DFT results

Formula & Space group & Method & Remark & Density of states within about 0.2 eV of the Fermi level [states/eV per atom] & Mean Fermi velocity [10⁵ m/s] & Spin polarisation near the Fermi level [%] & Largest spin moment on one atom [μB] & expt. \\
\hline
tetragonal VFe & P4/nmm, No. 129 & r2SCAN-L & doubtful & 0.545 & 3.755 & -3.08 & 2.095 & VFe (Pm-3m): ordered moment = 0.9 μB (for Fe, ordered alloy, sublattice average, slight atomic disorder, neutron diffraction) \\